First-principles data

At the HSE06+rVV10 on r2SCAN+rVV10 geometries level, one Cd atom on free-standing monolayer 1T-SnS2 with one S vacancy in the upper face (where it lands from above, in a periodic sheet of 47 atoms) shows an ε_HOMO relative to E_vac on the atom's side of -5.52 eV and an ε_LUMO relative to E_vac on the atom's side of -4.72 eV. According to r2SCAN+rVV10, free-standing monolayer 1H-MoS2 with three empty S columns encircling one ring and one adsorbed Pb atom (where it lands, in a periodic sheet of 75 atoms) has an ε_HOMO relative to E_vac on the atom's side of -5.73 eV and an ε_LUMO relative to E_vac on the atom's side of -4.80 eV. According to r2SCAN+rVV10, Ga adatom on free-standing 1H-MoTe2 monolayer with a Mo monovacancy (where it lands, in a periodic sheet of 62 atoms) has an ε_HOMO relative to E_vac on the atom's side of -4.61 eV and an ε_LUMO relative to E_vac on the atom's side of -4.32 eV. According to r2SCAN+rVV10, a single K adatom on freestanding 1H-MoS2 monolayer with a vertical O_S + O_S substitutional pair (where it lands, in a periodic sheet of 81 atoms) (remark: the spin state depends on the k-mesh) has an ε_HOMO relative to E_vac on the atom's side of -3.67 eV and an ε_LUMO relative to E_vac on the atom's side of -3.59 eV.